PBEsol ΔSCF on r2SCAN+rVV10 geometries run on clean m-HfO2(-111), surface Hf atom (bonded to 6 O, and to O of the adsorbate; 0.9 Å below the adsorbate-free surface's top heavy atom; one of 3 alike) beside intact adsorbed Mo(CO)6, coverage 0.76 × 10¹⁴ cm⁻² (remark: its lab check passed, but had no case like this; its calibration, in a metal, may not carry over; less sure for a transition metal in a compound) finished: Hf 4f7/2 core-level binding energy (CLBE, from the surface's pre-adsorption vacuum level, aligned to one measured peak) = 21.28 eV